Computed values

an O vacancy holding two H in amorphous In-Ga oxide (In:Ga = 1:5) was studied in r2SCAN (remark: a learned potential made the glass; not checked against measurements), where its standard deviation over sites of the reaction energy per H of filling the vacancy from H2 gas (charge 0 when empty and 0 when filled, Fermi level at the conduction band minimum) equals 0.10 eV and its standard deviation over sites of the reaction energy per H of filling the vacancy from H2 gas (charge +2 when empty and 0 when filled, Fermi level at the conduction band minimum) equals 0.40 eV.
an O vacancy holding one H in amorphous In-Ga-Zn oxide (In:Ga:Zn = 3:1:2) was studied in HISS (remark: a learned potential made the glass; not checked against measurements), where its standard deviation over sites of the reaction energy per H of filling the vacancy from H2 gas (charge 0 when empty and +1 when filled, Fermi level at the conduction band minimum) equals 0.52 eV and its standard deviation over sites of the reaction energy per H of filling the vacancy from H2 gas (charge +2 when empty and +1 when filled, Fermi level at the conduction band minimum) equals 0.57 eV.
one H sitting in an O vacancy of amorphous In-Zn oxide having In:Zn = 1:5 was studied in DD-PBE0 (remark: a learned potential made the glass; not checked against measurements), where its standard deviation over sites of the reaction energy per H of filling the vacancy from H2 gas (charge 0 when empty and +1 when filled, Fermi level at the conduction band minimum) equals 0.32 eV and its standard deviation over sites of the reaction energy per H of filling the vacancy from H2 gas (charge +2 when empty and +1 when filled, Fermi level at the conduction band minimum) equals 0.44 eV.
Within HISS, single hydrogen atom at an oxygen vacancy site in amorphous In-Ga-Zn oxide, cation ratio In:Ga:Zn = 3:1:1 (remark: a learned potential made the glass; not checked against measurements) is found to have a standard deviation over sites of the reaction energy per H of filling the vacancy from H2 gas (charge 0 when empty and +1 when filled, Fermi level at the conduction band minimum) of 0.52 eV and a standard deviation over sites of the reaction energy per H of filling the vacancy from H2 gas (charge +2 when empty and +1 when filled, Fermi level at the conduction band minimum) of 0.49 eV.